| compound | symmetry | theory | result |
|---|---|---|---|
| CaIrAl | Pbcm | DFT-r2SCAN | quadrupole coupling size (Ir) 328 MHz; highest NQR line (Ir) 168 MHz |
| CsHgSbTe$_3$ | Cmc2$_1$, No. 36 | r2SCAN+rVV10 | quadrupole coupling size (Hg) 119 MHz; highest NQR line (Hg) 62.5 MHz |
| Ba$_8$InGe$_2$ | C2/m, No. 12 | DFT-r2SCAN | quadrupole coupling size (Ge) 7.28 MHz; highest NQR line (Ge) 1.19 MHz |
| Sr2Pd4AuSn3 | P-4m2 | DFT-r2SCAN | quadrupole coupling size (Au) 107 MHz; highest NQR line (Au) 53.7 MHz |
| LaIrPdSn$_2$ | P4/nmm, No. 129 | DFT-r2SCAN | quadrupole coupling size (Ir) 4.79 MHz; highest NQR line (Ir) 2.40 MHz |
| Na2LiHgF6 | P1, #1 | DFT-r2SCAN | quadrupole coupling size (Hg) 148 MHz; highest NQR line (Hg) 74.4 MHz |
| LiIr | P$\bar{6}$m2, No. 187 | DFT-r2SCAN | quadrupole coupling size (Ir) 463 MHz; highest NQR line (Ir) 231 MHz |
| Cu$_2$Au$_3$Zn$_3$ | P$\bar{6}$2m, No. 189 | DFT-r2SCAN | quadrupole coupling size (Au) 247 MHz; highest NQR line (Au) 130 MHz |
| MgTaRhIr | I$\bar{4}$m2, No. 119 | DFT-r2SCAN | quadrupole coupling size (Ta) 207 MHz; highest NQR line (Ta) 44.4 MHz; field gradient Vzz (Rh) -0.13 ×10²¹ V/m²; field gradient Vzz (Ir) 4.64 ×10²¹ V/m²; field gradient's asymmetry (Ir) 0.00 |
| Sc2AuGa | P4/mmm | DFT-r2SCAN | quadrupole coupling size (Au) 21.9 MHz; highest NQR line (Au) 11.0 MHz |
| Zr$_2$IrGa$_2$ | P4/mbm, No. 127 | DFT-r2SCAN | quadrupole coupling size (Ir) 295 MHz; highest NQR line (Ir) 147 MHz |
| TaFeNiIr | Pmmm | DFT-r2SCAN | quadrupole coupling size (Ir) 118 MHz; highest NQR line (Ir) 62.2 MHz |
| MgIrAs | P$\bar{6}$2m, No. 189 | DFT-r2SCAN | quadrupole coupling size (Ir) 138 MHz; highest NQR line (Ir) 79.8 MHz |
| Ti$_2$AuSi$_2$ | P4/mbm, No. 127 | DFT-r2SCAN | quadrupole coupling size (Au) 57.7 MHz; highest NQR line (Au) 28.9 MHz; field gradient's asymmetry (Si) 0.18 |
| Pd$_2$AuIn$_2$ | P4/mbm, No. 127 | DFT-r2SCAN | quadrupole coupling size (Au) 224 MHz; highest NQR line (Au) 112 MHz |
| La$_2$Mg$_4$RuIr | Amm2, No. 38 | DFT-r2SCAN | quadrupole coupling size (Ir) 581 MHz; highest NQR line (Ir) 297 MHz |
| SrAu$_2$InAl | I$\bar{4}$m2, No. 119 | DFT-r2SCAN | quadrupole coupling size (Au) 91.4 MHz; highest NQR line (Au) 45.7 MHz |
| Sr$_2$Au$_6$Al$_3$ | R$\bar{3}$c, No. 167 | DFT-r2SCAN | quadrupole coupling size (Au) 293 MHz; highest NQR line (Au) 156 MHz |
| Ca$_8$NiAu$_2$ | C2/m, No. 12 | DFT-r2SCAN | quadrupole coupling size (Au) 188 MHz; highest NQR line (Au) 97.3 MHz |
| Ba6IrPt2 | R-3 | DFT-r2SCAN | quadrupole coupling size (Ir) 55.8 MHz; highest NQR line (Ir) 27.9 MHz; field gradient Vzz (Pt) -5.21 ×10²¹ V/m²; field gradient's asymmetry (Pt) 0.00 |
| K$_3$HgNi$_2$F$_9$ | P$\bar{3}$m1, No. 164 | r2SCAN+U | quadrupole coupling size (Ni) 0.131 MHz; highest NQR line (Ni) 0.066 MHz |
| AuIrI$_4$ | C2/c, No. 15 | r2SCAN+rVV10 | quadrupole coupling size (Ir) 62.6 MHz; highest NQR line (Ir) 31.5 MHz |
| Ba$_2$SrCaNi | P4/mmm, No. 123 | DFT-r2SCAN | quadrupole coupling size (Sr) 7.89 MHz; highest NQR line (Sr) 1.32 MHz |
| ZrPt$_5$Au$_2$ | Fmmm, No. 69 | DFT-r2SCAN | quadrupole coupling size (Au) 81.9 MHz; highest NQR line (Au) 41.4 MHz |